hybrid DFT (HSE06) gives the nitrogen–nitrogen complex (N_i–N_i) in hexagonal gallium mononitride (lowest-energy configuration for each charge state) (remark: not checked against measurements) a formation energy relative to the unstrained crystal at -1.5% hydrostatic volume strain, charge +2, Fermi energy at the valence band edge of 392 meV, a formation energy relative to the unstrained crystal at +1.5% hydrostatic volume strain, charge +2, Fermi energy at the valence band edge of -380 meV, an E_form(ε_biax = -2%) − E_form(ε_biax = 0), (001) plane, q = +2, E_F = E_V of 1301 meV, an E_form(ε_biax = +2%) − E_form(ε_biax = 0), (001) plane, q = +2, E_F = E_V of -953 meV, an E_form(ε = -1%) − E_form(ε = 0), uniaxial σ ∥ [100], q = +2, E_F = E_V, lowest-energy orientation of 155 meV and an E_form(ε = +1%) − E_form(ε = 0), uniaxial σ ∥ [100], q = +2, E_F = E_V, lowest-energy orientation of -208 meV.
r²SCAN+rVV10 predicts that the polar Pca2₁ phase of HfO2 with 12.5 cat.% Al and compensating vacancies on 3.12% of O sites, the Al filling adjacent cation planes perpendicular to b in turn (Hf28Al4O62 periodic cell, no epitaxial constraint, relaxed lattice) (remark: not checked against measurements) has a lattice constant a of 5.212 Å, a lattice parameter b of 4.959 Å and a c lattice parameter of 5.036 Å.
ωB97X-D3(BJ) gives gaseous NbBr3 (name: niobium tribromide) a center-to-ligand d_min(Nb–Br) of 2.405 Å, a longest Nb–Br distance from the central atom to a ligand of 2.423 Å, a θ_min(Br–Nb–Br) of 111 deg and a widest Br–Nb–Br angle of 124 deg.
HSE06 on r²SCAN geometries gives an O atom (of a hydroxyl; neighbours Zn at 2.00 Å (which has 3 O), Zn at 2.03 Å (4 O), Zn at 2.08 Å (5 O); H at 1.008 Å; 1.01 Å from the defect) at interstitial H (charge -1; as a hydroxyl; nearest metals Zn at 2.3 Å, Zn at 2.3 Å, Zn at 2.6 Å, Zn at 2.7 Å and Zn at 2.9 Å) in amorphous In-Zn oxide (In:Zn = 1:5) (remark: such values missed their lab check; a learned potential made the glass; it may ionize in a larger cell; metals trap two of the electrons, and in HSE06 such forms are almost never as stable as charge +1) a ¹⁷O C_Q of -4.49 MHz and an asymmetry η_Q of the quadrupole coupling tensor of 0.48.
r²SCAN+rVV10 gives Sr2TiO4 in the Ruddlesden-Popper structure with 2 substitutional Hf on the Ti sublattice per 4-formula-unit cell (most stable configuration found, cell and ions fully relaxed, P21/c symmetry) (remark: not checked against measurements) a maximum displacement of oxygen atoms from their ideal sites of 0.19 Å.
DFT (r2SCAN) gives wurtzite-type ZnO ((0001) thin film, in-plane biaxial strain 0%, homogeneous ferroelectric switching along the path through the planar h-BN-like configuration) (remark: not checked against measurements) a ferroelectric switching barrier of 249.1 meV per formula unit.
DFT (r2SCAN) predicts that an In atom (bonded to 5 O and 1 H; to 6 O without the defect; 2.37 Å from the defect) at interstitial H (charge -1; as H on metal; nearest metals Zn at 1.8 Å, In at 2.0 Å, In at 2.4 Å, Ga at 2.7 Å and Ga at 2.7 Å) in amorphous InGaZnO4 (cooled at 3 K/ps) (remark: not checked against measurements; a learned potential made the glass; usually not the lowest form at this charge; without the cell's charged background, about 0.2 eV higher per unit of positive charge; with the core hole its sign may differ) has an initial-state contribution to the In 1s binding energy shift from the average over In atoms in the defect-free film of -0.31 eV and an initial-state In 1s core-level binding energy shift relative to the same atom in the defect-free structure of -0.04 eV.
PW6B95-D3(BJ)//ωB97X-D3(BJ) gives the gas-phase abstraction Ti(N(CH3)2)3Cp + H → Ti(CH3NCH2)(N(CH3)2)2Cp + H2 (remark: the same calculation in ωB97M-V missed its lab check on activation energies) a doublet TS enthalpy relative to isolated reactants (T = 298 K) of -6.1 kJ mol⁻¹.
r²SCAN-D4//PBE0-D3(BJ) predicts that the gas-phase reaction ZnH(NHtBu) → Zn + tBuNH2 (remark: not checked against measurements) has a H_TS − H_reactants at 298 K, single step of 240.7 kJ mol⁻¹.
hybrid DFT (HSE06) predicts that O vacancy in the vicinity of the a-InGaZnO4/a-SiO2 interface (site with 1 Ga, 1 In and 1 Zn neighbors in amorphous InGaZnO4, 3.1 Å away from interface 2) (remark: one site in one model; the glass itself may hold the carrier; not converged with the cell's size; a lower structure may be missing; this method missed its lab check; includes rebonding) has a ΔQ between the relaxed geometries of charge states +2 and 0 of 12.7 amu^½ Å.
ωB97M-V//r²SCAN+rVV10 gives the reaction O-H* + HfCp2Me2 → O-Hf(C5H5)2Me* + CH4 (HfCp2Me2 = bis(cyclopentadienyl)dimethylhafnium) at a full inhibitor layer of butanethiol (bound by BuSH + OH* → C4H9S* + H2O; 3.3 per nm²) on amorphous HfO2 with 6.7 OH/nm² (A = 1.19 nm² per cell) (remark: not checked against measurements; a spectator ligand has slipped on or left its metal; a surface atom is drawn up, over an unknown barrier; an unconfirmed saddle; one patch of a glass that a learned potential made) an apparent activation energy relative to the separated reactants of 1.85 eV, an activation barrier from the adsorbed state of 2.72 eV and a change in transition-state energy due to the inhibitor (inhibited − uninhibited, most favorable site on each) of 2.18 eV.
vdW-DF2 predicts that Me2AlCl on bare Cu(111) (coverage 1.14 × 10¹⁴ cm⁻², molecular state) (remark: the same calculation in r2SCAN+rVV10 missed its lab check; counts from the monomer, though the vapour can be largely dimers) has a ΔE_ads (negative means binding) of -0.51 eV.
scalar-relativistic LDA gives a pair of neutral Ne and V atoms in vacuum (spin treatment: unrestricted, state: lowest found) (remark: unlike r2SCAN's) a twice the total spin projection (2S_z) at 0.15 Å of 1, a twice the total spin projection (2S_z) at 1.3 Å of 3 and a twice the total spin projection (2S_z) at 1.4 Å of 3.
DFT (LDA) gives monoclinic (P21/c) HfO2 with Mg on 3.12% of the cation sites and compensating vacancies on 1.56% of the O sites (clamped to the polar phase's (111) plane at +2% biaxial strain, in its own lowest orientation, one quasi-random Hf31MgO63 cell) (remark: not checked against measurements) a mean static dielectric constant at fixed strain of 18.1, a static κ normal to the film at fixed strain, with the long axis about 55° and the 2-fold axis about 55° off the film normal and the normal in the obtuse angle of 19.1, a tr(ε_∞)/3 of 5.06, a lowest principal static dielectric constant at constant strain of 15.3, a middle principal static relative permittivity at fixed strain of 19.2 and a highest principal component of the static clamped-strain permittivity of 19.9.
RPBE//rev-vdW-DF2 gives MoO2–acac bond cleavage in MoO2(acac)*, leaving MoO2* and acac*, on Mo(321) (acac: acetylacetonate) (remark: a lower path, on which other bonds change too, may exist; a much lower path may exist) an E_a from the adsorbed reactant of 1.11 eV.
DFT-PBEsol gives LaRh3 [R-3m, rhombohedral] (relaxed using the r2SCAN functional) an areal ballistic conductance for transport normal to the (0001) plane of 0.521 ×10¹⁵ S/m², an areal ballistic conductance for transport normal to the (10-10) plane of 0.622 ×10¹⁵ S/m², an areal ballistic conductance for transport normal to the (11-20) plane of 0.637 ×10¹⁵ S/m² and an areal ballistic conductance for transport normal to the (10-11) plane of 0.616 ×10¹⁵ S/m².